Simulation summary

ordered In0.25Ga0.75As [No. 6], Hg(Ga) defect (site 1 of 3), substituted fraction x = 1/12 / r2SCAN meta-GGA / lattice constant a 6.758 Å / lattice constant b 4.058 Å / lattice constant c 7.115 Å / mean distance from the doped site to its 4 nearest neighbours 2.616 Å / change in volume per atom 1.122 %
ZrCoSi [No. 129], Al(Si) defect, substituted fraction x = 1/8 / r2SCAN meta-GGA / lattice constant a 3.757 Å / lattice constant c 6.404 Å / mean distance from the doped site to its 4 nearest neighbours 2.369 Å / change in volume per atom 1.104 %